Calculated properties

r2SCAN run on ScNiZn(210) surface (Pnma), nonmagnetic calculation finished: surface formation energy = 1.42 J/m^2
r2SCAN run on CdGa2SnO6 (R3) finished: bulk modulus B0 = 179 GPa
r2SCAN run on Ba2CuZn(001) surface (Amm2) (remark: on the second side of (001), N next to Ba, H to Ba and Cu) finished: energy barrier for dissociating gaseous NH3 on the surface (r²SCAN) = 0.29 eV, dissociation barrier of adsorbed NH3 (r2SCAN) = 0.80 eV, r2SCAN transition-state energy for NH3 dissociation = 0.29 eV
the study of a defect (r2SCAN, against HSE06's band edges) run on Mg3CdS4 (P-43m), Ta on Mg's site finished: E_form (mid-gap Fermi level, growth conditions favoring the defect) = 2.09 eV
r2SCAN run on Fe4CoAl5 (P4/mmm), neutral missing cobalt atom (VCo) finished: M_tot(with vacancy) − M_tot(pristine) = 1.24 μ_B
r2SCAN run on TaW4(210) surface (I4/m) finished: surface formation energy = 3.67 J/m^2
r2SCAN+rVV10 run on Ga2AlSb3 (I-4m2) finished: computed electronic band gap = 0.84 eV
HSE06 run on Li2Zn2W2O9 (P-3c1) finished: computed electronic band gap = 4.37 eV
r2SCAN run on Li3Sr2Ge5(021) surface (Ibam) finished: E_vac − EF = 3.35 eV
LDA run on Sc3Ag4Al4 (Immm) finished: formation energy = -0.39 eV per atom
r2SCAN run on NbWSi (Pnma) finished: magnetic moment per atom = 0.00 μ_B/atom
r2SCAN run on Zn2Ga2O5 (P6_3/mmc) finished: magnetic moment per atom = 0.00 μ_B/atom